Crystal; Space group; Functional; Lowest optical phonon at the zone centre (negative if imaginary) [cm⁻¹]
orthorhombic PtAg2Cu; Cmmm, #65; PET-OMat-S (machine-learned potential); 50.66
In2TeS4; C2/m; HSE06+D3; -107.1